At the r2SCAN meta-GGA level, Na2SrS2 (No. 164) (on the lattice of SrAg2S2) shows a mean nearest-neighbour distance of 2.722 Å and an average nearest-neighbor distance at the 4-coordinate Na site of 2.681 Å.
According to GGA-PBEsol, RuCo2Ni (Cm) (+2.25% shear strain between [100] and [010]) has a mean nearest-neighbour distance of 2.455 Å, a minimum first-shell coordination distance d_min of Ru of 2.486 Å and a longest Ru–neighbour distance in the first coordination sphere of 2.561 Å.
At the HSE06+D3 level, gamma-InSe (R3m) (+2% uniaxial strain along [1-100], other dimensions held) shows a mean nearest-neighbour distance of 2.647 Å, a minimum first-shell coordination distance d_min of Se of 2.647 Å and a longest Se–neighbour distance in the first coordination sphere of 2.657 Å.
At the HSE06+D3 level, PF3 (No. 40) (+1.5% biaxial strain in the (100) plane, other dimensions held) shows a mean nearest-neighbour distance of 1.576 Å, a minimum first-shell coordination distance d_min of P of 1.575 Å and a longest P–neighbour distance in the first coordination sphere of 1.578 Å.
At the r2SCAN meta-GGA level, SnAgAs (No. 5) (on the lattice of AuSnAs) shows a mean nearest-neighbour distance of 2.540 Å and an average nearest-neighbor distance at the 4-coordinate Ag site of 2.609 Å.
According to r2SCAN meta-GGA, an isolated sheet of MoNbTe4 has a mean nearest-neighbour distance of 2.747 Å, a vertical distance between the top and bottom atoms of 3.759 Å, a lattice parameter a of 3.628 Å, a unit-cell edge length b of 6.263 Å and an average nearest-neighbor distance at the 6-coordinate Mo site of 2.748 Å.
According to HSE06 hybrid DFT, beta-Bi2O3 (+1% uniaxial strain along [110], other dimensions held) has a mean nearest-neighbour distance of 2.102 Å, a minimum first-shell coordination distance d_min of O of 2.098 Å and a longest O–neighbour distance in the first coordination sphere of 2.360 Å.
According to r2SCAN meta-GGA, GaNaO2 (No. 194) (on the lattice of CuGaO2) has a mean nearest-neighbour distance of 1.932 Å and an average nearest-neighbor distance at the 2-coordinate Na site of 1.924 Å.
According to r2SCAN meta-GGA, Sc3Se2S2 (No. 12) (+2% uniaxial strain along [010], other dimensions held) has a mean nearest-neighbour distance of 2.623 Å, a minimum first-shell coordination distance d_min of Sc of 2.568 Å and a longest Sc–neighbour distance in the first coordination sphere of 2.808 Å.
At the r2SCAN meta-GGA level, Sc2PdSi2 (C2/m) (+2.4% uniaxial strain along [001], other dimensions held) shows a mean nearest-neighbour distance of 2.580 Å, a minimum first-shell coordination distance d_min of Pd of 2.417 Å and a longest Pd–neighbour distance in the first coordination sphere of 2.584 Å.
At the HSE06 hybrid DFT level, ZnHg2PbSe4 (No. 160) (on the lattice of PbHg2ZnS4) shows a mean nearest-neighbour distance of 2.539 Å and a d_avg (Se site to first-shell neighbours) of 2.574 Å.
At the HSE06 hybrid DFT level, orthorhombic ZnSiN2 (+5.4% shear strain between [100] and [010]) shows a mean nearest-neighbour distance of 1.812 Å, a minimum first-shell coordination distance d_min of N of 1.728 Å and a longest N–neighbour distance in the first coordination sphere of 1.762 Å.
According to GGA-PBEsol, Sn2Co4Fe3 (No. 164) (on the lattice of Fe3Co4Ge2) has a mean nearest-neighbour distance of 2.419 Å and an average nearest-neighbor distance at the 8-coordinate Sn site of 2.449 Å.
At the HSE06 hybrid DFT level, InY3S6 (No. 36) (-2.25% uniaxial strain along [100], other dimensions held) shows a mean nearest-neighbour distance of 2.561 Å, a minimum first-shell coordination distance d_min of S of 2.415 Å and a longest S–neighbour distance in the first coordination sphere of 2.901 Å.
According to GGA-PBEsol, NiCo2Fe5 (No. 35) (+2% uniaxial strain along [100], other dimensions held) has a mean nearest-neighbour distance of 2.424 Å, a minimum first-shell coordination distance d_min of Fe of 2.423 Å and a longest Fe–neighbour distance in the first coordination sphere of 2.458 Å.
According to HSE06 hybrid DFT, ordered BaLaCuSe1.5S1.5 (No. 6) (+4.5% biaxial strain in the (001) plane, other dimensions held) has a mean nearest-neighbour distance of 2.748 Å, a minimum first-shell coordination distance d_min of Cu of 2.339 Å and a longest Cu–neighbour distance in the first coordination sphere of 2.949 Å.